DFT results

## Cs3K2AuAs2 in R-3m, no. 166, (11-20) surface plane, 6.0 Å slab
r²SCAN results
mean NN distance: 3.002 angstrom
film thickness t from the outermost nuclear positions: 4.179 angstrom
shortest interatomic contact: 2.481 angstrom

## NaCd2InS4 in I-42m, no. 121, (1 0 0) surface plane, 6.0 Å slab
HSE06 results
mean NN distance: 2.463 angstrom
film thickness t from the outermost nuclear positions: 5.791 angstrom
shortest interatomic contact: 2.400 angstrom

## Cr2Fe in Fmmm, (010) surface, 9.7 Å film
r²SCAN results
remark: doubtful: the cells may be in different spin or electronic states, so their differences needn't come from the stated change
mean NN distance: 2.420 angstrom
shortest interatomic contact: 2.393 angstrom

## FeIr8 in I4/mmm, no. 139, (1 0 0) surface plane, 8.1 Å slab
r²SCAN results
remark: doubtful
mean NN distance: 2.596 angstrom
film thickness t from the outermost nuclear positions: 6.568 angstrom
shortest interatomic contact: 2.566 angstrom

## In2MnZr2Se6 in C2/m, no. 12, (0 1 0) surface plane, 11.3 Å slab
r²SCAN results
mean NN distance: 2.671 angstrom
film thickness t from the outermost nuclear positions: 11.29 angstrom
shortest interatomic contact: 2.526 angstrom

## BaCa3Se4 in P4/mmm, no. 123, (1 1 0) surface plane, 9.2 Å slab
HSE06 results
mean NN distance: 2.952 angstrom
film thickness t from the outermost nuclear positions: 6.591 angstrom
shortest interatomic contact: 2.854 angstrom

## Co5Pd3 in R3m, no. 160, (11-20) surface plane, 5.2 Å slab
r²SCAN results
mean NN distance: 2.403 angstrom
film thickness t from the outermost nuclear positions: 4.248 angstrom
shortest interatomic contact: 2.279 angstrom

## MnGa2O4 in C2/m, no. 12, (1 1 0) surface plane, 5.7 Å slab
HSE06 results
remark: not the ground state
mean NN distance: 1.857 angstrom
film thickness t from the outermost nuclear positions: 4.487 angstrom
shortest interatomic contact: 1.783 angstrom

## Mg2Y6C in C2/m, no. 12, (0 0 1) surface plane, 17.1 Å slab
GGA-PBEsol results
mean NN distance: 2.592 angstrom
film thickness t from the outermost nuclear positions: 14.58 angstrom
shortest interatomic contact: 2.381 angstrom

## ZrRuCoGa in F-43m, no. 216, (1 1 0) surface plane, 6.5 Å slab
r²SCAN results
mean NN distance: 2.563 angstrom
film thickness t from the outermost nuclear positions: 4.443 angstrom
shortest interatomic contact: 2.453 angstrom

## ScSbTe in Pnma, (010) surface, 6.1 Å film
r²SCAN results
mean NN distance: 2.970 angstrom
film thickness t from the outermost nuclear positions: 4.850 angstrom
shortest interatomic contact: 2.946 angstrom

## MoIr8, (100)-oriented slab, ~8 Å thick ({110} of the parent cubic lattice), outermost Ir replaced by Co
GGA-PBEsol results
mean NN distance: 2.490 angstrom
separation of the outermost nuclei along the surface normal: 6.275 angstrom
shortest interatomic distance between a substituted site and the remainder of the film: 2.433 angstrom

## Co3PdNi in Cmcm, no. 63, (0 1 0) surface plane, 11.2 Å slab
r²SCAN results
mean NN distance: 2.469 angstrom
film thickness t from the outermost nuclear positions: 10.12 angstrom
shortest interatomic contact: 2.446 angstrom

## Pd5NiGeSi2 in Amm2, no. 38, (0 1 0) surface plane, 11.3 Å slab
r²SCAN results
mean NN distance: 2.371 angstrom
film thickness t from the outermost nuclear positions: 9.607 angstrom
shortest interatomic contact: 2.280 angstrom

## SrTl, (110) film, about 8 Å thick, with Mg for the outermost Sr
GGA-PBEsol results
mean NN distance: 3.230 angstrom
separation of the outermost nuclei along the surface normal: 5.443 angstrom
shortest interatomic distance between a substituted site and the remainder of the film: 3.076 angstrom

## InTiF5 in Imm2, no. 44, (0 1 0) surface plane, 4.5 Å slab
GGA-PBEsol results
mean NN distance: 1.937 angstrom
film thickness t from the outermost nuclear positions: 3.558 angstrom
shortest interatomic contact: 1.791 angstrom